First-principles data

Task: estimate the GGA-PBEsol result for AsBa2LaO6 (Fm-3m).
Answer: conduction-band effective mass 0.53 m₀

Q: What does PBE0@PBE give for a sheet of WSTe (-1% biaxial strain in its plane) (remark: doubtful)?
A: The EA is 2.5 eV.

Task: estimate the MACE-MPA-0 (machine-learned potential) result for Bi3In3SbTl (Amm2) ((001) in-plane biaxial strain of +1.5%).
Answer: atomic volume 31 Å³/atom

Task: estimate the GGA-PBE result for zinc-blende boron phosphide (+1.5% uniaxial strain parallel to [111]).
Answer: a-axis lattice constant 4.568 angstrom, density 2.913 g/cm^3, mean distance to the closest neighbouring atom 1.973 angstrom, min. B–1NN distance 1.973 angstrom, largest B–ligand distance in the first coordination shell 1.993 angstrom and average strain perpendicular to the loading direction -0.122 %
When unstrained BP (sphalerite, F-43m) is measured, the density is 2.97 g/cm³ (theoretical (X-ray) density). When unstrained BP (zinc blende, F-43m) is measured, a = 4.537 Å.

Q: What does r²SCAN give for PdH (Fm-3m) (+1.6% biaxial strain in the (001) plane, other dimensions held)?
A: The density of states within about 0.2 eV of the Fermi energy is 0.236 states/eV per atom, the mean Fermi speed is 7.735 10⁵ m/s, the strain energy is 4.864 meV per atom and the mean in-plane stress σ∥ (positive = tensile) is 5.628 GPa.

Q: What does GGA-PBE give for Li2ZrWO6 (R3) (-4.5% biaxial strain in the (0001) plane)?
A: The out-of-plane strain normal to (0001) is 3.042 %.

Task: estimate the GGA-PBE result for MnNbZr (Imma) (+1.6% uniaxial strain parallel to [001]).
Answer: density of states within about 0.2 eV of the Fermi energy 0.869 states/eV per atom, spin polarization around the Fermi energy 13.69 %, maximum local spin moment 0.457 Bohr magnetons, strain energy 1.396 meV per atom and uniaxial normal stress (compression negative) 1.663 GPa

Q: What does PW91 give for AsAuBrSb (P3m1) (at p = 2 GPa)?
A: The theoretical band gap is 0.0 eV.

Task: estimate the r²SCAN result for PbSrZr2O6 (Amm2).
Answer: theoretical band gap 3.9 eV

Q: What does GGA-PBE give for ilmenite-type manganese metastannate ((0001) in-plane biaxial strain of +1.5%)?
A: The theoretical band gap is 0.0 eV.

Q: What does LAK give for MoN2W (P-3m1) (keeping the TaMoN2 lattice)?
A: The density of states within about 0.2 eV of the Fermi energy is 0.435 states/eV per atom and the mean Fermi speed is 7.363 10⁵ m/s.

Q: What does GGA-PBEsol give for HfTiN2 (P-6m2) (-3% biaxial strain in the (11-20) plane)?
A: The density of states within about 0.2 eV of the Fermi energy is 0.225 states/eV per atom, the strain energy is 39.72 meV per atom and the mean in-plane stress σ∥ (positive = tensile) is -21.14 GPa.

Q: What does EAM (force field) give for cobalt aluminide (CoAl) (Pmm2) (-2.25% [001] uniaxial strain, lateral dimensions fixed) (remark: doubtful: it relaxed to a cell whose proportions differ from the given one's by over 8%)?
A: The strain energy is 3.319 meV per atom and the uniaxial normal stress (compression negative) is -4.106 GPa.

Q: What does GGA-PBE give for CdMgO6Sn2 (Cm)?
A: The min. O–1NN distance is 1.995 angstrom and the largest O–ligand distance in the first coordination shell is 2.256 angstrom.

Task: estimate the GGA-PBE result for InGa2As2Sb (P3m1).
Answer: atomic volume 28 Å³/atom

Task: estimate the GGA-PBEsol result for HfN4Si2 (Cc) (at p = 4 GPa).
Answer: theoretical min. direct gap 2.027 eV

Q: What does PBEsol+D3(BJ) give for AlAsInP (Pmm2) (-1% uniaxial strain parallel to [100])?
A: The hole effective mass mh* harmonically averaged over directions is 0.179 m₀.

Task: estimate the BLYP result for cubic K2SiF6 (Fm-3m) (-0.8% uniaxial strain along [001]) (remark: doubtful).
Answer: hole effective mass mh* harmonically averaged over directions 5.138 m₀

Q: What does GGA-PBEsol give for Co2Ge3Ni2Si (Pm) ((001) in-plane biaxial strain of +0.8%)?
A: The a-axis lattice constant is 5.288 angstrom, the unit-cell parameter b is 3.329 angstrom, the cell parameter along the c axis is 5.780 angstrom, the density is 7.854 g/cm^3, the mean distance to the closest neighbouring atom is 2.304 angstrom and the min. Co–1NN distance is 2.331 angstrom.

Task: estimate the GGA-PBEsol result for MgO2Zn (R-3m) (+2% uniaxial strain parallel to [0001]).
Answer: low-frequency dielectric constant 17

Q: What does HSE give for Hf2S6Ti (P-3m1)?
A: The theoretical band gap is 1.0 eV.

Task: estimate the PET-OMat-S (machine-learned potential) result for K2MoO6Zr (P4/mmm).
Answer: arithmetic mean of the Voigt and Reuss shear moduli 92.39 GPa, polycrystalline Young's modulus (Hill) 227.1 GPa, second-order elastic constant C11 336.4 GPa, second-order elastic constant C12 58.08 GPa, second-order elastic constant C13 56.06 GPa and second-order elastic constant C33 253.9 GPa

Task: estimate the PET-OMat-S (machine-learned potential) result for Si7Sn (Cm).
Answer: E_form 0.1 eV per atom

Q: What does GGA-PBEsol give for rhombohedral cesium germanium trichloride (keeping the CsGeBr3 lattice)?
A: The arithmetic mean of the Voigt and Reuss shear moduli is 4.84 GPa, the polycrystalline Young's modulus (Hill) is 10.91 GPa, the second-order elastic constant C11 is 10.92 GPa, the second-order elastic constant C12 is 0.90 GPa and the second-order elastic constant C13 is 2.75 GPa.